First-principles data

[r²SCAN+rVV10] t-Hf0.5Zr0.5O2 (112) slab in vacuum (P42/nmc, 8 cation layers), Miller indices referred to a 3.6 × 3.6 × 5.2 Å cell, alternating Hf and Zr planes, 3 O adsorbed as peroxide per 37 Å² cell on each surface (remark: not checked against measurements; it may have no barrier to the lower form; only metastable): mean bond length of O bound to 3 cations (at the face with the higher vacuum level) = 2.07 Å, mean Bader charge of O bound to 3 cations (at the face with the higher vacuum level) = -1.28 e, mean bond length of peroxide O bound to 1 cation (at the face with the higher vacuum level) = 2.02 Å, mean Bader charge of peroxide O bound to 1 cation (at the face with the higher vacuum level) = -0.55 e, mean bond length of peroxide O bound to 2 cations (at the face with the higher vacuum level) = 2.20 Å, mean Bader charge of peroxide O bound to 2 cations (at the face with the higher vacuum level) = -0.66 e
[r²SCAN+rVV10] a free-standing (111) film of 5 cation layers cut from non-polar orthorhombic (Pbcn) ZrO2, indexed on a 5.0 × 5.6 × 5.2 Å cell, with 2 × (O replaced by 2 F) on each face per 48 Å² cell (remark: not checked against measurements; the Pbcn crystal isn't quite a minimum): mean bond length of O bound to 3 cations (at the surface) = 2.12 Å, mean Bader charge of O bound to 3 cations (at the surface) = -1.34 e
[r²SCAN+rVV10] a free-standing (101) film of 8 cation layers cut from polar orthorhombic (Pca21) HfO2, polar axis c, with 1 × (O added as a peroxide) on each face per 36 Å² cell (remark: not checked against measurements; it may have no barrier to the lower form; only metastable): mean bond length of O bound to 3 cations (at the polarization's negative face) = 2.10 Å, mean Bader charge of O bound to 3 cations (at the polarization's negative face) = -1.30 e, mean bond length of peroxide O bound to 1 cation (at the polarization's negative face) = 1.99 Å, mean Bader charge of peroxide O bound to 1 cation (at the polarization's negative face) = -0.62 e